Calculated properties

crystal; symmetry; method; r2SCAN spin splitting at the valence band maximum [meV]; linear spin-splitting coefficient at the valence band maximum (r2SCAN) [eV Å]; Rashba contribution to the spin texture at the valence band edge (r2SCAN) [%]; r2SCAN spin splitting at the conduction band minimum [meV]; r²SCAN linear spin-splitting constant α_CBM [eV Å]
La17YBi6O36; P1; r2SCAN with spin-orbit coupling; 0.000; 0.03; 0.00; 0.000; 0.03